Computed values

crystal & space group & case & functional & remark & result \\
\hline
InGaZnO$_{4}$ (amorphous, low density, 5.24 g/cm³) & - & In atom (bonded to 5 O at 2.06 to 2.26 Å), pristine, quenched model 1 & r2SCAN with semicore states & such values missed their lab check, which had only other elements; a learned potential made the glass & quadrupole coupling C_Q of ¹¹⁵In 276 MHz \\
gaseous SrO & - & name: strontium monoxide & B2GP-PLYP-D3(BJ)//ωB97X-D3(BJ) & not checked against measurements & vertical ionization energy 6.65 eV; adiabatic ionization energy 6.57 eV; vertical electron affinity 0.62 eV; adiabatic electron affinity 0.68 eV; anion vertical detachment energy 0.70 eV \\
methylated amorphous SiO2 (a model of SiOCH), with 2.8 Si-CH3 and 1.4 OH per nm² & - & (1-ethyl-1,4-cyclohexadiene)(ethylbenzene)ruthenium adsorbed on a full inhibitor layer of acetic acid (bound by AcOH + OH* → C2H3O2* + H2O; 0.7 per nm²), 1.45 nm² cell & HSE06-D3(BJ)//r2SCAN+rVV10 & not checked against measurements; crowded by its periodic images; one patch of a glass that a learned potential made; the slab may have a lower form & molecular adsorption energy (negative if bound) -0.91 eV \\
CaSi$_{2}$ & R-3m, #166 & Ca–Si vacancy pair & PBEsol + transition-state theory with r2SCAN vibrations & the same calculation in r2SCAN missed its lab check on diffusion in compounds & log10 of the defect's own diffusion coefficient in cm²/s at 300 °C (in the basal plane) -7.2 \\
CH$_{2}$N* → HCN* + H* on Mo(111) & - & - & RPBE//rev-vdW-DF2 & - & activation barrier from the adsorbed reactant 0.61 eV \\
bare anatase TiO$_{2}$(101) & - & reaction Ti(acac)3* + Hacac(g) → Ti(acac)4* + H* (on O) at a top Ti atom (originally bonded to 5 O), simulation cell with a 1.55 nm² cross-section parallel to the surface & RPBE//r2SCAN+rVV10 & not checked against measurements; a state may be metastable; crowded by its periodic images & reaction energy of the ligand's uptake 1.19 eV \\
Sc-doped polar orthorhombic ZrO$_{2}$ (Pca2₁) with Sc on 6.25% of cation sites and charge-compensating vacancies on 1.56% of O sites & - & film constrained in plane to the (001) net of the polar phase, biaxially strained by +3%, own lowest-energy orientation, alloy modeled by one Zr$_{30}$Sc$_{2}$O$_{63}$ SQS & HSE06 on r2SCAN+rVV10 geometries & not checked against measurements & calculated band gap (counting any defect levels) 5.00 eV \\
interstitial Cl in amorphous In-Ga-Zn oxide (In:Ga:Zn = 2:1:2) & - & at a site where it rests at charge -1 as a chloride ion, with Cl bonded to Zn at 2.53 Å, In at 2.57 Å, Zn at 2.66 Å, Fermi level at the conduction band minimum, against ½Cl2 & DFT (r2SCAN) & a learned potential made the glass; not checked against measurements; one site in one model & formation energy (charge -1) -0.48 eV \\